First-principles data

With PBEsol on r2SCAN+rVV10 geometries, we obtain for a slab model of the orthorhombic Pca21 HfO2 (011) surface (free-standing, 8 cation layers) (polar axis c, in-plane lattice relaxed, with areas as cut, with 1 × (OH⁻ added on the positive face and H⁺ added on the negative face) per 37 Å² cell) (remark: not checked against measurements) an E_surf (mean of both faces, relative to the crystal and free H2O at 0 K) of 1.10 J/m^2, a total energy referenced to the bulk monoclinic (P21/c) crystal and isolated H2O molecules at T = 0 K of 380.0 meV per cation and an E(parent bulk) − E(monoclinic P21/c bulk) of 60.0 meV per cation.